r2SCAN+rVV10 gives Mo2SSeTe2 (R3m, no. 160) (-2.4% biaxial strain in the (0001) plane) a lattice strain Δd/d_0 of the (0001) planes of 1.520 %.
r2SCAN+rVV10 gives MoHfS3Te (P3m1, no. 156) (+0.8% biaxial strain in the (0001) plane) a lattice strain Δd/d_0 of the (0001) planes of -0.346 %.
r2SCAN+D3(BJ) gives 3R-MoSe2 (+2.4% biaxial strain in the (0001) plane) a lattice strain Δd/d_0 of the (0001) planes of -1.442 %.
DFT-HSE06 gives LiRuF6 (P312) (+2.4% biaxial strain in the (0001) plane) a lattice strain Δd/d_0 of the (0001) planes of -0.881 %.
DFT-r2SCAN gives BeZnTe2 (P3m1) (-2.25% biaxial strain in the (0001) plane) a lattice strain Δd/d_0 of the (0001) planes of 0.926 %.
DFT-r2SCAN predicts that HP-Bi2O3 (+1.6% biaxial strain in the (0001) plane) has a lattice strain Δd/d_0 of the (0001) planes of -0.193 %.
HSE06+D3 gives As2Se3 (R-3m) (+1.2% biaxial strain in the (0001) plane) a lattice strain Δd/d_0 of the (0001) planes of -1.082 %.
r2SCAN+rVV10 predicts that VTe2 (P-6m2, no. 187) (+2% biaxial strain in the (0001) plane) has a lattice strain Δd/d_0 of the (0001) planes of -1.893 %.